Simulation summary

* BaCu2SnS3Se (space group No. 1): PET-MAD-S 1.6 (machine-learned potential) G_VRH 18.14 GPa, Young's modulus E in the Hill approximation 46.88 GPa, maximum phonon frequency at Γ (simulation cell) 366.1 cm-1, Hill-averaged Poisson ratio 0.292, longitudinal sound velocity vl (polycrystalline) 3.642 km s⁻¹, shear sound speed (polycrystalline) 1.974 km s⁻¹
* GaAlSb2 (space group P3m1): GGA-PBEsol G_VRH 29.03 GPa, Young's modulus E in the Hill approximation 73.56 GPa, C11 95.89 GPa, C12 35.03 GPa, C13 25.06 GPa, C33 111.8 GPa
* BaZnInGa2 (space group No. 44): MACE-MPA-0 (machine-learned potential) G_VRH 25.50 GPa, Young's modulus E in the Hill approximation 63.43 GPa, Hill-averaged Poisson ratio 0.244, longitudinal sound velocity vl (polycrystalline) 3.489 km s⁻¹, shear sound speed (polycrystalline) 2.031 km s⁻¹, ΘD (elastic) 230.8 K
* Tl6MoO12 (space group No. 148): PET-OMAD-S (machine-learned potential) G_VRH 35.53 GPa, Young's modulus E in the Hill approximation 97.52 GPa, C11 176.1 GPa, C12 104.6 GPa, C13 101.5 GPa, C33 179.4 GPa
* tetragonal barium molybdate: r²SCAN G_VRH 25.84 GPa, Young's modulus E in the Hill approximation 68.33 GPa, C11 98.04 GPa, C12 57.18 GPa, C13 45.51 GPa
* CdB2GeO6 (space group No. 148): SevenNet-0 (machine-learned potential) G_VRH 60.62 GPa, Young's modulus E in the Hill approximation 158.2 GPa, C11 305.0 GPa, C12 113.9 GPa, C13 77.95 GPa, C33 151.5 GPa
* ordered NbAs0.75P0.25 (space group No. 5): GGA-PBEsol G_VRH 102.8 GPa, Young's modulus E in the Hill approximation 260.0 GPa, maximum phonon frequency at Γ (simulation cell) 354.6 cm-1, excess enthalpy over a mechanical mixture of I41md NbAs and I41md NbP 10.57 meV atom⁻¹, Hill-averaged Poisson ratio 0.264, longitudinal sound velocity vl (polycrystalline) 6.424 km s⁻¹
* TiGa2Al3 (space group No. 115): SevenNet-0 (machine-learned potential) (remark: doubtful: the cell is unstable against strain in DFT) G_VRH 10.29 GPa, Young's modulus E in the Hill approximation 29.59 GPa, C11 101.7 GPa, C12 73.87 GPa, C13 59.12 GPa, C33 123.4 GPa
* B6NP5 (space group Pmm2): PET-OMat-S (machine-learned potential) G_VRH 108.6 GPa, Young's modulus E in the Hill approximation 268.4 GPa, Hill-averaged Poisson ratio 0.235, Vickers hardness (empirical model) 16.40 GPa, longitudinal sound velocity vl (polycrystalline) 10.20 km s⁻¹, shear sound speed (polycrystalline) 6.003 km s⁻¹
* VZr3Ti2N6 (space group P-3m1): PET-OMat-S (machine-learned potential) G_VRH 132.2 GPa, Young's modulus E in the Hill approximation 335.7 GPa, C11 395.9 GPa, C12 146.1 GPa, C13 174.6 GPa, C33 401.5 GPa
* Ta3Os2RuFe3Zn3 (space group No. 44): PET-OMat-S (machine-learned potential) G_VRH 77.59 GPa, Young's modulus E in the Hill approximation 206.9 GPa, maximum phonon frequency at Γ (simulation cell) 232.9 cm-1, excess enthalpy over a mechanical mixture of F-43m TaRuFeZn and F-43m TaOsFeZn -0.851 meV atom⁻¹, Hill-averaged Poisson ratio 0.334, longitudinal sound velocity vl (polycrystalline) 4.790 km s⁻¹
* HfNbGe2 (space group No. 166): PET-MAD-S 1.6 (machine-learned potential) G_VRH 54.64 GPa, Young's modulus E in the Hill approximation 145.0 GPa, C11 211.8 GPa, C12 76.78 GPa, C13 126.2 GPa, C33 170.8 GPa
* Al2NP (space group R3m): GGA-PBEsol G_VRH 53.03 GPa, Young's modulus E in the Hill approximation 137.4 GPa, C11 177.7 GPa, C12 62.94 GPa, C13 69.44 GPa, C33 271.0 GPa
* RbCsZnO2 (space group No. 107): N12 G_VRH 10.09 GPa, Young's modulus E in the Hill approximation 26.37 GPa, C11 31.03 GPa, C12 12.80 GPa, C13 17.96 GPa
* Mg3MnSe2Te2 (space group No. 160): GGA-PBEsol (remark: not the ground state) G_VRH 12.58 GPa, Young's modulus E in the Hill approximation 34.38 GPa, C11 63.39 GPa, C12 34.32 GPa, C13 30.92 GPa, C33 68.13 GPa
* InAl5P6 (space group No. 146): PET-OMat-S (machine-learned potential) G_VRH 43.43 GPa, Young's modulus E in the Hill approximation 109.7 GPa, C11 139.6 GPa, C12 53.60 GPa, C13 36.58 GPa, C33 161.8 GPa
* CdZn5S4Te2 (space group No. 156): GGA-PBEsol G_VRH 24.31 GPa, Young's modulus E in the Hill approximation 64.45 GPa, C11 94.75 GPa, C12 45.13 GPa, C13 38.34 GPa, C33 123.6 GPa
* NaInH4 (space group No. 63): PET-MAD-S 1.6+D3(BJ) (machine-learned potential) G_VRH 6.74 GPa, Young's modulus E in the Hill approximation 17.27 GPa, Hill-averaged Poisson ratio 0.281, longitudinal sound velocity vl (polycrystalline) 2.886 km s⁻¹, shear sound speed (polycrystalline) 1.592 km s⁻¹, ΘD (elastic) 215.3 K
* CsRbPb2I6 (space group Pmn21): MACE-MPA-0 (machine-learned potential) G_VRH 4.82 GPa, Young's modulus E in the Hill approximation 12.53 GPa, maximum phonon frequency at Γ (simulation cell) 127.0 cm-1, excess enthalpy over a mechanical mixture of Pnma CsPbI3 and Pnma RbPbI3 -0.166 meV atom⁻¹, Hill-averaged Poisson ratio 0.299, longitudinal sound velocity vl (polycrystalline) 1.857 km s⁻¹
* ZnCuSb2 (space group No. 38): PET-OMat-S (machine-learned potential) G_VRH 21.09 GPa, Young's modulus E in the Hill approximation 55.06 GPa, Hill-averaged Poisson ratio 0.305, longitudinal sound velocity vl (polycrystalline) 3.329 km s⁻¹, shear sound speed (polycrystalline) 1.762 km s⁻¹, ΘD (elastic) 206.9 K
* ordered Cs0.5Rb1.5Te (space group No. 115): SevenNet-l3i5+D3(BJ) (machine-learned potential) G_VRH 4.68 GPa, Young's modulus E in the Hill approximation 12.45 GPa, C11 18.38 GPa, C12 9.70 GPa, C13 8.76 GPa, C33 19.39 GPa
* InAlBAs3 (space group No. 8): PET-OMAD-S (machine-learned potential) G_VRH 40.42 GPa, Young's modulus E in the Hill approximation 102.8 GPa, Hill-averaged Poisson ratio 0.271, Vickers hardness (empirical model) 6.104 GPa, longitudinal sound velocity vl (polycrystalline) 5.074 km s⁻¹, shear sound speed (polycrystalline) 2.842 km s⁻¹
* Ti4AuIn3 (space group P4/mmm): SevenNet-l3i5 (machine-learned potential) G_VRH 28.52 GPa, Young's modulus E in the Hill approximation 78.50 GPa, C11 130.8 GPa, C12 76.05 GPa, C13 100.5 GPa, C33 158.5 GPa
* TlAsF4 (space group No. 5): GGA-PBEsol G_VRH 5.02 GPa, Young's modulus E in the Hill approximation 13.40 GPa, Hill-averaged Poisson ratio 0.334, longitudinal sound velocity vl (polycrystalline) 1.965 km s⁻¹, shear sound speed (polycrystalline) 0.982 km s⁻¹
* HfRhPtZn (space group No. 119): MACE-MPA-0 (machine-learned potential) G_VRH 71.79 GPa, Young's modulus E in the Hill approximation 192.0 GPa, C11 261.5 GPa, C12 167.2 GPa, C13 165.2 GPa, C33 249.7 GPa
* CaReF6 (space group No. 148): SevenNet-0+D3(BJ) (machine-learned potential) G_VRH 10.77 GPa, Young's modulus E in the Hill approximation 23.63 GPa, C11 19.93 GPa, C12 -4.15 GPa, C13 11.24 GPa, C33 33.61 GPa
* In2GaAl3Sb6 (space group C222): PET-MAD-S 1.6 (machine-learned potential) G_VRH 23.87 GPa, Young's modulus E in the Hill approximation 61.25 GPa, Hill-averaged Poisson ratio 0.283, Vickers hardness (empirical model) 3.604 GPa, longitudinal sound velocity vl (polycrystalline) 3.997 km s⁻¹, shear sound speed (polycrystalline) 2.199 km s⁻¹
* Cd2Ga2S5 (space group No. 164): rVV10 G_VRH 20.63 GPa, Young's modulus E in the Hill approximation 53.88 GPa, C11 92.68 GPa, C12 41.74 GPa, C13 23.42 GPa, C33 65.34 GPa
* Cd4Hg2S3Te3 (space group No. 8): Stillinger-Weber (force field) G_VRH 23.16 GPa, Young's modulus E in the Hill approximation 60.37 GPa, Hill-averaged Poisson ratio 0.303, longitudinal sound velocity vl (polycrystalline) 3.600 km s⁻¹, shear sound speed (polycrystalline) 1.914 km s⁻¹, ΘD (elastic) 207.0 K
* Ta2NbMo3 (space group No. 166): PET-OMAD-S (machine-learned potential) G_VRH 57.80 GPa, Young's modulus E in the Hill approximation 159.1 GPa, C11 302.2 GPa, C12 183.6 GPa, C13 166.2 GPa, C33 293.0 GPa
* WCuAl4 (space group I4/mmm): PET-MAD-S 1.6 (machine-learned potential) G_VRH 53.92 GPa, Young's modulus E in the Hill approximation 137.7 GPa, C11 122.5 GPa, C12 90.09 GPa, C13 68.73 GPa, C33 255.0 GPa
* TiAu2Cu (space group No. 123): PET-OMat-S (machine-learned potential) G_VRH 31.11 GPa, Young's modulus E in the Hill approximation 86.85 GPa, C11 155.3 GPa, C12 124.9 GPa, C13 135.9 GPa, C33 145.3 GPa